DFT results

formula & space group & system & functional & remark & result \\
\hline
AlN & - & germanium–germanium defect pair (Ge_Al–Ge_Al), charge -1, spin 1/2, about Cs symmetry, nucleus: N with 3 Al at 1.87 to 1.91 Å and 1 Ge at 2.01 Å, 2.01 Å from the atom with the most spin, mean of 2 alike & PBEsol on HSE06 geometries & this charge is never the stable one & isotropic ¹⁴N hyperfine coupling a 62.1 MHz; axial ¹⁴N hyperfine coupling b (A∥ = a + 2b) 4.18 MHz; quadrupole coupling eQVzz/h of ¹⁴N 1.38 MHz; net spin on the atom (in its Voronoi cell) 0.107 electrons \\
c-BN & - & silicon–magnesium defect pair (Si_B–Mg_B), charge +1, spin 1/2, about Cs symmetry, nucleus: N with 3 B at 1.53 to 1.54 Å and 1 Mg at 1.84 Å, with the most spin & r2SCAN on HSE06 geometries & in a test radical the isotropic part was over 25% off the all-electron value & isotropic ¹⁴N hyperfine coupling a 28.5 MHz; axial ¹⁴N hyperfine coupling b (A∥ = a + 2b) 19.8 MHz \\
wurtzite GaN & P63mc & Sr on Ga's site, charge 0, spin 1/2, about Cs symmetry, nucleus: N with 4 Ga at 1.92 to 1.96 Å, 2.82 Å from the atom with the most spin, mean of 2 alike & PBEsol on HSE06 geometries & - & isotropic ¹⁴N hyperfine coupling a 2.18 MHz; axial ¹⁴N hyperfine coupling b (A∥ = a + 2b) 3.05 MHz; quadrupole coupling eQVzz/h of ¹⁴N 0.22 MHz; net spin on the atom (in its Voronoi cell) 0.057 electrons \\
β-Si3N4 & - & germanium–carbon defect pair (Ge_Si–C_Si), charge +1, spin 1/2, about C1 symmetry, nucleus: N with 3 Si at 1.74 to 1.75 Å, 2.79 Å from the atom with the most spin & DD-PBE0 on HSE06 geometries & - & isotropic ¹⁴N hyperfine coupling a 5.98 MHz; axial ¹⁴N hyperfine coupling b (A∥ = a + 2b) 3.62 MHz; quadrupole coupling eQVzz/h of ¹⁴N -1.93 MHz; net spin on the atom (in its Voronoi cell) 0.061 electrons \\